r2SCAN gives the (10-10) surface of HfPdSi (P-62m) (7.6 Å film) a mean distance to the nearest neighbour of 2.556 Å, a distance between the film's outermost nuclei of 5.886 Å and a shortest distance between two atoms of 2.435 Å.
HSE06 predicts that NbW2Mo8 (C2/m) (remark: doubtful: it includes the strain energy of another functional's geometry) has a formation energy of -0.04 eV per atom.